First-principles data

We ran MACE-MPA-0 (machine-learned potential) on Ca2PtNi3 [R-3m, No. 166] and found that its E_f is -0.45 eV atom⁻¹.